Simulation summary

- Σ57 (445)[1-10] symmetric tilt grain boundary in fcc Ir: RPBE (remark: the same calculation in r2SCAN missed its lab check) grain boundary formation energy 1.299 J/m²
- the (31-41) twin boundary in hcp Ru: PBEsol (remark: the same calculation in r2SCAN missed its lab check) grain boundary formation energy 2.166 J/m²
- asymmetric 33.6° grain boundary (-2 -13 5)/(-3 -3 2) (Σ33) in bcc Ta: r2SCAN (remark: not checked against measurements; a lower structure may exist) GBE 1.36 J/m²
- Σ7 (111) twist grain boundary in rock-salt TiN: r2SCAN (remark: not checked against measurements) GBE 1.746 J/m², excess volume per area, ΔV/A 0.23 Å
- Σ31 (651)[-111] symmetric tilt grain boundary in bcc Fe: RPBE (remark: the same calculation in r2SCAN missed its lab check; may depend on the cell's size) grain boundary formation energy 1.298 J/m²
- (314) twin boundary of C11b-structured WSi2: r2SCAN (remark: not checked against measurements) GBE 2.15 J/m², excess volume per area, ΔV/A 0.24 Å
- (332)[1-10] symmetric tilt boundary of C11b-MoSi2: RPBE (remark: not checked against measurements) grain boundary formation energy 1.656 J/m²
- Σ67 (972)[-111] symmetric tilt grain boundary in bcc W: PBEsol (remark: the same calculation in r2SCAN missed its lab check) grain boundary formation energy 2.530 J/m²
- Σ61 (11 1 0)[001] symmetric tilt grain boundary in bcc Mo: RPBE (remark: the same calculation in r2SCAN missed its lab check; may depend on the cell's size) grain boundary formation energy 1.264 J/m²
- the asymmetric 83° grain boundary (-7 -3 2)/(1 -3 2) in θ-CuAl2: PBEsol (remark: not checked against measurements) GBE 0.36 J/m²
- fcc Rh Σ11[1-10](995)/(-3 -3 13) ATGB: PBEsol (remark: the same calculation in r2SCAN missed its lab check; a lower structure may exist; may depend on the cell's size) grain boundary formation energy 1.219 J/m²
- (312) twin interface in beta-tin: r2SCAN (remark: this method missed its lab check; r2SCAN puts another bulk phase lower; may depend on the cell's size; sensitive to the k-points) grain boundary formation energy 0.160 J/m², GB excess volume per unit area 0.22 Å
- Σ3 (110)/(114)[1-10] asymmetric tilt grain boundary in CsCl-type IrAl: r2SCAN (remark: not checked against measurements) GBE 1.293 J/m², excess volume per area, ΔV/A 0.47 Å
- the Σ3 (111)[1-10] symmetric tilt grain boundary in CsCl-type RuAl: PBEsol (remark: not checked against measurements) grain boundary formation energy 1.539 J/m²
- [001] symmetric tilt grain boundary Σ17(530) of body-centred cubic Nb: PBEsol (remark: the same calculation in r2SCAN missed its lab check; may depend on the cell's size) grain boundary formation energy 1.170 J/m²
- (11-24)[1-100] symmetric tilt grain boundary in AlB2-type TiB2: RPBE (remark: not checked against measurements; a lower structure may exist) grain boundary formation energy 3.262 J/m²
- Σ13 (320)[001] symmetric tilt grain boundary in diamond-cubic C: HSE06 (remark: not checked against measurements) grain boundary formation energy 3.931 J/m²
- Σ33 (225)[1-10] symmetric tilt grain boundary in fcc Ag: r2SCAN (remark: this method missed its lab check; may include another fault beside the boundary; a lower structure may exist; may depend on the cell's size) GBE 0.387 J/m², excess volume per area, ΔV/A 0.20 Å
- asymmetric 33.6° grain boundary (-2 -13 5)/(-3 -3 2) (Σ33) in L12 Al3Sc: PBEsol (remark: not checked against measurements; a lower structure may exist) GBE 1.19 J/m²
- the (50-51) twin boundary in WC-type MoP: PBEsol (remark: not checked against measurements; a lower structure may exist; may depend on the cell's size) grain boundary formation energy 1.438 J/m²
- Σ3 (441)/(225)[1-10] asymmetric tilt grain boundary in CsCl-type RhAl: RPBE (remark: not checked against measurements) grain boundary formation energy 1.334 J/m²
- the Σ11 (77-1)/(-5-57)[1-10] asymmetric tilt grain boundary in fcc Al: RPBE (remark: the same calculation in r2SCAN missed its lab check) grain boundary formation energy 0.409 J/m²
- the (11-25)[1-100] symmetric tilt grain boundary in hcp Hf: r2SCAN (remark: this method missed its lab check; a lower structure may exist; may depend on the cell's size) GBE 0.902 J/m², excess volume per area, ΔV/A 0.15 Å
- Σ37 (743)[-111] symmetric tilt grain boundary in diamond-cubic Si: HSE06 (remark: not checked against measurements; may depend on the cell's size) grain boundary formation energy 0.880 J/m²
- the (10-14)[1-210] symmetric tilt grain boundary in hcp Zr: RPBE (remark: the same calculation in r2SCAN missed its lab check; may depend on the cell's size; the boundary is a wide layer) grain boundary formation energy 0.622 J/m²
- Σ57 (871)[-111] symmetric tilt grain boundary in fcc Cu: RPBE (remark: the same calculation in r2SCAN missed its lab check; a lower structure may exist; may depend on the cell's size) grain boundary formation energy 0.545 J/m²
- the (20-25)[1-210] symmetric tilt grain boundary in hcp Os: RPBE (remark: the same calculation in r2SCAN missed its lab check; a lower structure may exist; may depend on the cell's size) grain boundary formation energy 1.789 J/m²
- (41-52) TB in WC (WC type): RPBE (remark: not checked against measurements) grain boundary formation energy 3.605 J/m²
- FeB-type TiSi 78° (1 -2 4)/(-1 0 1) asymmetric GB: r2SCAN (remark: not checked against measurements; a lower structure may exist) GBE 1.54 J/m²
- hcp Ti (11-22)[1-100] symmetric tilt grain boundary: RPBE (remark: the same calculation in r2SCAN missed its lab check; may depend on the cell's size; the boundary is a wide layer; sensitive to the k-points) grain boundary formation energy 0.202 J/m²
- the Σ19 (532)[-111] symmetric tilt grain boundary in rock-salt MgO: r2SCAN (remark: not checked against measurements) grain boundary formation energy 2.684 J/m², GB excess volume per unit area 0.73 Å
- Σ7 (21-30) twin boundary in WC-type TaN: RPBE (remark: not checked against measurements; a lower structure may exist) grain boundary formation energy 1.571 J/m²